DFT results

| Compound | Space group | System | Functional | Remark | Result |
|---|---|---|---|---|---|
| SnCdS2 | P4/mmm | on the lattice of SnGeS2 | r²SCAN | - | D(E) averaged from about 0.2 eV below to about 0.2 eV above E$_F$ 0.159 states/eV per atom |
| Si$_2$CGe | R3m, No. 160 | - | PET-OMat-S (machine-learned potential) | - | cell volume per atom 16.1 A^3/atom |
| nickel silicide (Ni$_7$Si$_4$) | P$\bar{6}$m2, No. 187 | - | LDA | - | D(E) averaged from about 0.4 eV below to about 0.4 eV above E$_F$ 0.464 states/eV per atom |
| SnSSe | - | two-dimensional crystal, biaxial in-plane strain ε = +6% | PET-MAD-S 1.6 (machine-learned potential) | - | energy difference ΔE with respect to the unstrained lattice 73.24 meV/atom; mean in-plane 2D stress (positive = tensile) 4.210 N/m |
| lithium platinum osmium oxide (Li$_2$PtOsO$_6$) | R$\bar{3}$, No. 148 | -1% isotropic strain within the (0001) plane | PBE | - | lattice constant a 5.085 Å; c 13.48 Å; mass per unit volume 8.170 g/cm^3; mean nearest-neighbor separation 1.913 Å; shortest Os–X distance (X in the first shell) 1.924 Å; longest Os bond length in the first coordination shell 1.924 Å |
| scandium tantalum oxide (ScTaO$_4$) | P2$_1$, No. 4 | +1.5% isotropic strain within the (100) plane | PBEsol | doubtful | m$_h$* (harmonic average over directions) 1.465 m₀ |
| LaYCo$_4$Au$_4$As$_4$ | Pm, No. 6 | - | LDA | - | net magnetic moment μ 0.00 μB per atom |
| K$_3$Re$_2$OBr$_{10}$ | I4/mmm, No. 139 | ε_[001] = -2%, uniaxial | MACE-MPA-0 (machine-learned potential) | - | cell volume per atom 33.2 A^3/atom |
| V$_2$AlC MAX phase | - | - | LDA | - | D(E) averaged from about 0.2 eV below to about 0.2 eV above E$_F$ 0.574 states/eV per atom |
| Hf$_3$Si$_3$N$_8$ | R3, No. 146 | - | PBEsol | - | CBM effective mass 0.98 m₀ |
| TaSTe | P$\bar{6}$m2, No. 187 | using the ReSTe cell parameters | PBE+D3(BJ) | - | mean nearest-neighbor separation 2.628 Å; mean distance d$_{avg}$ of the 6 nearest atoms from the Ta site 2.628 Å |
| KNbO3 | Pm-3m | - | HSE06@PBE | - | calculated direct gap E$_g$,dir 3.997 eV |